First-principles data

PBEsol on rescaled r2SCAN geometries gives a S interstitial in molybdenum disilicide (I4/mmm, no. 139) (1 bar S2 atmosphere, in the absence of compound formation) (remark: not checked against measurements) a log10 of the sulfur solubility (atoms per host atom) at 100 °C of -76.8, a log10 of the sulfur solubility (atoms per host atom) at 400 °C of -44.7 and a log10 of the sulfur solubility (atoms per host atom) at 800 °C of -29.8.